[DFT (LDA)] cubic GaIrHfMg (space group F4̄3m, #216): volume per atom = 16 Å^3/atom
[r2SCAN+D4] rhombohedral BaSbO₃ (space group R3, #146): heat of formation = -2.1 eV per atom